Computed values

## Ru2PtNi (space group Cm), (010) surface, 8.0 Å film
r²SCAN results
calculated bandgap energy: 0.00 eV

## ordered Zr<sub>0.25</sub>Ti<sub>0.75</sub>N (space group No. 12), (010) slab, film 7.6 angstroms in thickness
r2SCAN+D3(BJ) results
near-Fermi-level density of states (DOS, window half-width ≈ 0.2 eV): 0.490 states/eV per atom